Computed values

[PBEsol] In5Sn2Bi4 (P2/m), neutral In vacancy (site 3 of 3), 33-atom cell, from the pure elements: ΔEf = 0.26 eV
[r2SCAN] MnPd14Ag (#123), neutral boron at an interstitial site (B_{i}), 32-atom supercell, elemental reference states: ΔEf = -1.16 eV
[PBEsol] TaTi3C4 (Cmmm), neutral C interstitial, 32-atom cell, from the pure elements: ΔEf = 3.93 eV
[HSE06+D3(BJ)] In3GaSe2S2 (P3m1), neutral Ga-on-Se antisite (site 2 of 4), 48-atom cell, from the pure elements (remark: doubtful: it includes the strain energy of another functional's geometry): ΔEf = 3.39 eV